Computed values

formula; symmetry; observed; method; remark; result
AgTaO₃ (silver tantalate); R-3c, rhombohedral; -; PET-MAD-S 1.6 (machine-learned potential); -; "Hill shear modulus 80.91 GPa; E_Hill 213.9 GPa; Poisson's ratio from the Hill-averaged bulk and shear moduli 0.322; aggregate compressional wave velocity VP 5.754 km/s; S-wave velocity of the polycrystalline material 2.950 km/s; ΘD (elastic) 429.4 K"
cubic ZrO2; Fm-3m; "Young's modulus 210 GPa (cubic), C11 410 GPa (cubic, single crystal, Y2O3-stabilised, 4-20 wt% Y2O3), C12 110 GPa (cubic, single crystal, Y2O3-stabilised, 4-20 wt% Y2O3), C44 60 GPa (cubic, single crystal); ZrO2 (phase not stated): shear modulus 95 GPa (ceramic, 298 K, dense, CaO-stabilised)"; optB88-vdW; -; "Hill shear modulus 111.1 GPa; E_Hill 289.5 GPa; elastic modulus C11 533.0 GPa; elastic modulus C12 100.5 GPa; elastic modulus C44 68.69 GPa"
ordered Sn₀.₃₇₅Si₀.₆₂₅; P-43m, cubic; -; PET-OMat-S (machine-learned potential); -; "Hill shear modulus 37.94 GPa; E_Hill 94.18 GPa; elastic modulus C11 97.30 GPa; elastic modulus C12 42.29 GPa; elastic modulus C44 47.07 GPa"
ZrTi3Si4; Pm; -; PET-OMat-S (machine-learned potential); -; "Hill shear modulus 89.23 GPa; E_Hill 221.4 GPa"
Zn₄KAs₃; P4/mmm, tetragonal; -; GGA-PBEsol; -; "Hill shear modulus 16.97 GPa; E_Hill 44.09 GPa; elastic modulus C11 95.60 GPa; elastic modulus C12 15.75 GPa; elastic modulus C13 18.04 GPa; elastic modulus C33 48.50 GPa"
InGaAlN3; P3m1; -; PET-OMAD-S+D3(BJ) (machine-learned potential); -; "Hill shear modulus 80.07 GPa; E_Hill 207.7 GPa; elastic modulus C11 279.9 GPa; elastic modulus C12 122.4 GPa; elastic modulus C13 94.80 GPa; elastic modulus C33 353.3 GPa"
CsAlF4; I-4m2; -; GGA-PBEsol; -; "Hill shear modulus 6.66 GPa; E_Hill 17.65 GPa; elastic modulus C11 29.79 GPa; elastic modulus C12 12.08 GPa; elastic modulus C13 11.59 GPa; elastic modulus C33 23.04 GPa"
Ga2S3; P-3m1; -; LDA; doubtful; "Hill shear modulus 22.47 GPa; E_Hill 58.64 GPa; elastic modulus C11 159.4 GPa; elastic modulus C12 57.49 GPa; elastic modulus C13 15.20 GPa; elastic modulus C33 48.70 GPa"
ordered ZnTe₀.₇₅S₀.₂₅; Cm, monoclinic; -; PET-OMat-S+D3(BJ) (machine-learned potential); -; "Hill shear modulus 23.07 GPa; E_Hill 60.41 GPa; Poisson's ratio from the Hill-averaged bulk and shear moduli 0.309; aggregate compressional wave velocity VP 3.928 km/s; S-wave velocity of the polycrystalline material 2.063 km/s; ΘD (elastic) 232.2 K"
Sr3BPO3; P63/mmc; -; GGA-PBEsol; -; "Hill shear modulus 40.18 GPa; E_Hill 98.55 GPa; elastic modulus C11 143.5 GPa; elastic modulus C12 38.52 GPa; elastic modulus C13 29.47 GPa"
InY₂N₃; Immm, orthorhombic; -; PET-MAD-S 1.6 (machine-learned potential); -; "Hill shear modulus 98.12 GPa; E_Hill 246.8 GPa; Poisson's ratio from the Hill-averaged bulk and shear moduli 0.258; aggregate compressional wave velocity VP 6.739 km/s; S-wave velocity of the polycrystalline material 3.850 km/s; ΘD (elastic) 528.6 K"
AlGaSbAs; R3m, rhombohedral; -; MACE-MPA-0 (machine-learned potential); -; "Hill shear modulus 27.97 GPa; E_Hill 72.02 GPa; elastic modulus C11 101.1 GPa; elastic modulus C12 38.53 GPa; elastic modulus C13 30.02 GPa; elastic modulus C33 109.2 GPa"